isolated Co adatom on the clean (001) surface of tetragonal β-Mo2N-type W2N by rev-vdW-DF2 (remark: the adatom is metastable, as it's lower once it enters or rearranges the surface; the surface is metastable, as it has a lower form) → distance to the nearest W atom (at its lowest site) 2.47 Å, height above the clean surface's outermost atom (at its lowest site) 0.99 Å, Bader charge (at its lowest site) -0.38 e, magnitude of its Hirshfeld spin moment (at its lowest site) 1.29 μB
a single Ru adatom on W(110) with Ta in a quarter of its top layer by r2SCAN+rVV10 (remark: the added element's arrangement is assumed) → distance to the nearest W atom (at its lowest site) 2.41 Å, height above the clean surface's outermost atom (at its lowest site) 1.71 Å, Bader charge (at its lowest site) -0.71 e, magnitude of its Hirshfeld spin moment (at its lowest site) 0.00 μB
single Co adatom on 1 ML pseudomorphic W/Mo(110) by r2SCAN+rVV10 (remark: functionals disagree on its spin; the added element's arrangement is assumed) → distance to the nearest W atom (at its lowest site) 2.39 Å, height above the clean surface's outermost atom (at its lowest site) 1.77 Å, Bader charge (at its lowest site) -0.23 e, magnitude of its Hirshfeld spin moment (at its lowest site) 1.91 μB
W adatom on W(1 ML)/Ta(110), pseudomorphic by r2SCAN+rVV10 (remark: the added element's arrangement is assumed) → distance to the nearest W atom (at its lowest site) 2.45 Å, height above the clean surface's outermost atom (at its lowest site) 1.35 Å, Bader charge (at its lowest site) -0.36 e, magnitude of its Hirshfeld spin moment (at its lowest site) 0.00 μB